| Formula | Symmetry | Theory | Shear modulus (VRH average) [GPa] | Hill-averaged Young's modulus [GPa] |
|---|---|---|---|---|
| In2YAlN4 (indium yttrium aluminum nitride) | Pm, #6 | PET-OMat-S (machine-learned potential) | 51.22 | 135.3 |